- Cs5Rb3Te4 (space group Pm): hybrid DFT (HSE06) (remark: doubtful: it includes the strain energy of another functional's geometry) energy of mixing from Cs2Te and Rb2Te in the Pnma structure -1.573 meV/atom